{"compound": "R-3m Ba3Nb2O8(01-12) on P2/c InTaO4(11-1)", "method": "r²SCAN+rVV10 with HSE06 band edges", "VBM of Ba3Nb2O8 relative to InTaO4 [eV]": 0.06, "CBM of Ba3Nb2O8 relative to InTaO4 [eV]": 0.89}
{"compound": "P63mc ZnO(11-20) deposited on F-43m ZnS(100)", "method": "r²SCAN+rVV10 with HSE06 band edges", "remark": "this method missed its lab check", "VBM of ZnO relative to ZnS [eV]": -0.46, "CBM of ZnO relative to ZnS [eV]": -1.35, "experimental value": "the interface of ZnS with ZnO: valence band offset 1.7 eV (ZnS's edge is the higher, film, 298 K, UPS), conduction band offset 2.15 eV (ZnS's edge is the higher, film, 298 K, derived from measured valence offset and bandgap difference, UPS plus bandgaps)"}
{"compound": "F-43m BeTe(110) on I-42d ZnSiAs2(110), fit 3", "method": "HSE06", "remark": "this method missed its lab check", "VBM of BeTe relative to ZnSiAs2 [eV]": -0.04, "CBM of BeTe relative to ZnSiAs2 [eV]": 0.65}
{"compound": "P-4m2 AlInAs2(100) [zincblende (110)] deposited on I-42d MgSiAs2(101)", "method": "r²SCAN+rVV10 with HSE06 band edges", "VBM of AlInAs2 relative to MgSiAs2 [eV]": -0.07, "CBM of AlInAs2 relative to MgSiAs2 [eV]": -0.43}